LDA predicts that the SrAg₂AlSb(100) surface (I4mm) (film thickness 6.7 Å) (remark: doubtful) has an average DOS within approximately ±0.2 eV of the Fermi level of 0.388 states/eV per atom.
PBE gives the (110) surface of HfTiGe2Si2 (F222) (4.3 Å film) an average DOS within approximately ±0.2 eV of the Fermi level of 0.454 states/eV per atom.
PBE gives the PtGa(110) surface (P2₁3) (film thickness 6.9 Å) an average DOS within approximately ±0.2 eV of the Fermi level of 0.309 states/eV per atom.
revPBE gives RuCuAl4 (R-3m) an average DOS within approximately ±0.2 eV of the Fermi level of 0.381 states/eV per atom.
PBE gives the Ni₃Sn₂Sb₂(001) surface (C2/m) (film thickness 5.2 Å) an average DOS within approximately ±0.2 eV of the Fermi level of 0.629 states/eV per atom.
PBEsol predicts that LuTiN₂ (P4/mmm) has an average DOS within approximately ±0.2 eV of the Fermi level of 0.301 states/eV per atom, a mean carrier speed at the Fermi energy of 6.179 10⁵ m/s, a modulus of rigidity (Hill average) of 178.2 GPa, a Young's modulus (Voigt–Reuss–Hill average) of 427.3 GPa, a second-order elastic constant C11 of 459.3 GPa and a second-order elastic constant C12 of 148.7 GPa.
AM05 predicts that the (100) surface of rutile WO2 (P42/mnm) (15.0 Å film) has an average DOS within approximately ±0.2 eV of the Fermi level of 0.243 states/eV per atom.
PBEsol gives the Ti₂Ga(101̄0) surface (P6₃/mmc) (film thickness 3.9 Å) an average DOS within approximately ±0.2 eV of the Fermi level of 2.070 states/eV per atom.